Within r2SCAN, RbCu(CO3)2 (space group R-3) is found to have an atomic volume of 12.8 Å³/atom.